Simulation summary

Q: What does GGA-PBEsol give for Mn2Ag5Ga (space group Pbam) (remark: not the ground state)?
A: The near-Fermi-level density of states (DOS, window half-width ≈ 0.4 eV) is 0.606 states/eV per atom, the spin polarization near the Fermi level is -55.66 %, the G_VRH is 32.13 GPa, the modulus of elasticity (Hill average) is 87.83 GPa, the largest single-site spin moment (m_max) is 3.927 μ_B and the VRH Poisson's ratio is 0.367.